Calculated properties

formula & space group & theory & result \\
\hline
RhCrAs2 & Pmc21 & DFT (r2SCAN) & average atomic basin volume of chromium from Bader analysis 10.6 Å³; average atomic basin volume of rhodium from Bader analysis 15.7 Å³; average atomic basin volume of arsenic from Bader analysis 18.1 Å³ \\
CeRa3Se7 & Imm2 & r2SCAN+rVV10 & average atomic basin volume of radium from Bader analysis 31.2 Å³; average atomic basin volume of cerium from Bader analysis 19.3 Å³; average atomic basin volume of selenium from Bader analysis 34.9 Å³ \\